{"formula": "ordered Hf₀.₇₅Ti₀.₂₅O₂", "sg": "I-42m", "case": "Hᵢ[0], 24-atom supercell, referenced to the pure elements", "xc": "TPSS", "remark": "doubtful: it includes the strain energy of another functional's geometry", "E_f [eV]": 2.27}